First-principles data

Crystal  Method  Remark  Log10 of the forward rate constant in s⁻¹ (200 °C)  Log10 of the forward rate constant in s⁻¹ (300 °C)  Log10 of the forward rate constant in s⁻¹ (400 °C)  Log10 of the backward rate constant in s⁻¹ (300 °C, per site at unit coverages)
the reaction NH2* → NH* + H* on Ru(10-11)  harmonic transition-state theory on rev-vdW-DF2  this method missed its lab check on barriers  7.3  8.4  9.1  1.6
surface reaction MoF3_ads → MoF2_ads + F_ads on single-crystal Mo(110)  harmonic transition-state theory on RPBE//rev-vdW-DF2  -  7.1  8.1  8.8  5.9